Calculated properties

1. Mn3B4 (space group Immm): hybrid DFT (HSE06) (remark: doubtful) highest Gamma-point phonon wavenumber of the calculated cell 895.5 1/cm
2. AgHg<sub>2</sub>GaSe<sub>2</sub>S<sub>2</sub> (space group Fmm2): DFT-PBEsol transverse wave speed c<sub>T</sub> in a polycrystalline solid 1.583 km s⁻¹, Debye temperature Θ<sub>D</sub> from the average sound velocity 182.4 K
3. orthorhombic CsPbBr<sub>3</sub>, +1.6% uniaxial strain parallel to [010]: DFT (r2SCAN) ΔE vs. the undeformed cell 0.576 meV per atom, σ<sub>uniaxial</sub> (tensile > 0) 0.301 GPa
4. BeMg<sub>3</sub>Te<sub>4</sub> (space group Cm), uniaxially strained by -1.5% along [010], zero transverse strain: DFT-PBEsol (remark: without LO-TO splitting) maximum zone-center phonon frequency (no LO-TO splitting) 443 1/cm